compound  case  functional  restoring force on O at 4.48 fs [eV/Å]  restoring force on O at 9.2 fs [eV/Å]  restoring force on O at 13.49 fs [eV/Å]  restoring force on O at 19.48 fs [eV/Å]  restoring force on O at 26.56 fs [eV/Å]  restoring force on O at 33.38 fs [eV/Å]
fluorinated monoclinic ZrO2(001), with 7.5 bridging F per nm²  recoil ejection of O from the surface, kick along the outward normal to the O atom, which has 3 O-Zr bonds to the surface and lies 1.75 Å below the highest atom, 1.07 nm² cell at 0 K, one trajectory after a recoil of 12.27 eV  r²SCAN molecular dynamics  2.38  3.66  4.95  2.97  2.60  2.29